When Ge on Al's site next to Sc on Al's site in wurtzite AlN (P63mc) (charge 0, spin 1/2, about C1 symmetry, nucleus: Al with 4 N at 1.88 to 1.90 Å, 5.23 Å from the atom with the most spin) is calculated with DD-PBE0 on HSE06 geometries (remark: this charge is never the stable one), the ²⁷Al nuclear quadrupole coupling constant (NQCC) is 1.82 MHz and the spin-up minus spin-down electron count in the atom's Voronoi cell is 0.004 electrons.